DFT results

molysite (FeCl3) [R-3] by rVV10 (remark: doubtful) -> conduction-band effective mass 2.96 m0
VPtTe4 [P2/m], -1.5% uniaxial strain along [001] by PBE+D3(BJ) -> longest center-to-vertex distance in the Te coordination polyhedron 2.739 angstrom, average transverse strain 0.639 %
BaMnAsBi [I-4m2, no. 119], lattice parameters set to BaMnSbBi values by DFT (PBE) -> largest local spin magnetic moment μ_spin 3.833 μ_B
ordered Si0.5Sn0.5 [P63mc, no. 186] by DFT-LDA -> volume 26.2 A^3/atom
magnesium zirconium oxide MgZrO3 [P4mm, no. 99] by PBE+D3(BJ) -> density 3.808 g/cm3, average distance from each atom to its closest neighbor 2.010 angstrom, lattice parameter along the a axis 3.896 angstrom, mean Zr-site bond distance (CN = 5) 2.035 angstrom
FePdPt2 intermetallic [Pmmm, no. 47] by MACE-MPA-0 (machine-learned potential) -> arithmetic mean of the Voigt and Reuss shear moduli 92.42 GPa, E_Hill 243.1 GPa, polycrystalline Poisson's ratio ν (Hill average) 0.315, longitudinal wave velocity of the polycrystalline aggregate 4.718 km s⁻¹, speed of sound (shear waves, polycrystal) 2.450 km s⁻¹, Debye temperature derived from elastic moduli 331.8 K
Sc2CdSnO6 [P-6m2] by MACE-MPA-0+D3(BJ) (machine-learned potential) -> arithmetic mean of the Voigt and Reuss shear moduli 28.08 GPa, E_Hill 78.89 GPa, second-order elastic constant C11 216.3 GPa, second-order elastic constant C12 190.6 GPa, second-order elastic constant C13 91.04 GPa, second-order elastic constant C33 147.3 GPa
Sc2Ge2Te5 [P-3m1, no. 164] by DFT-LDA -> direction-averaged hole mass mh (harmonic mean) 0.811 m0, arithmetic mean of the Voigt and Reuss shear moduli 24.97 GPa, E_Hill 62.18 GPa, second-order elastic constant C11 88.87 GPa, second-order elastic constant C12 22.08 GPa